Computed values

rVV10 run on InAlP2 (space group P-4m2) finished: K0 = 70 GPa
LAK run on Mo1 Nb1 Pt4 Si6 (space group Pm) finished: V/N = 15 Å^3/atom
DFT-LDA run on Ge2Ga2Te5 (space group P-3m1), +0.8% biaxial strain in the (0001) plane (remark: doubtful) finished: D(E) averaged from about 0.2 eV below to about 0.2 eV above EF = 0.393 states/eV per atom
DFT-LDA run on S3 Se1 Sn2 (space group P3m1), ε_biax = +0.5% in the (0001) plane finished: computed band gap Eg = 0.5 eV
GGA-PBEsol run on Hf1 Mo1 N2 (space group P-6m2), ε_biax = +0.5% in the (11-20) plane finished: a = 2.987 angstrom, c-axis length = 5.538 angstrom, calculated density = 11.79 g/cc, mean nearest-neighbour distance = 2.181 angstrom, shortest center-to-vertex distance in the Hf coordination polyhedron = 2.258 angstrom, longest Hf–neighbour distance in the first coordination sphere = 2.262 angstrom
SCAN run on YNbCoNi (space group Amm2), at 6 GPa finished: computed band gap Eg = 0.0 eV
DFT-LDA run on Co6 Ge1 Si1 (space group P4/mmm) finished: D(E) averaged from about 0.2 eV below to about 0.2 eV above EF = 1.626 states/eV per atom, electron spin polarization in an energy window around EF = -37.84 %, largest local magnetic moment (spin contribution) = 0.541 μ_B
r²SCAN run on Mo1 O5 W1 (space group Amm2), ε_biax = +3.6% in the (001) plane finished: V/N = 14 Å^3/atom
GGA-PBEsol run on AlBN2 (space group Cm), +1.6% biaxial strain in the (100) plane finished: frequency of the lowest Γ-point optical mode (negative values denote imaginary frequencies) = 246.8 1/cm, ε∞ (isotropic average) = 5.058
HSE run on Cd2 Cl6 Zn1, two-dimensional crystal, both in-plane lattice constants changed by +2.4% finished: valence band maximum below the vacuum level = 8.8 eV
MACE-MPA-0 (machine-learned potential) run on V6CuNi (space group Pm-3) (remark: without LO-TO splitting) finished: highest-frequency Γ mode without LO–TO splitting = 178 1/cm
GGA-PBE run on Mg3Al (space group Pm-3m) finished: V/N = 21 Å^3/atom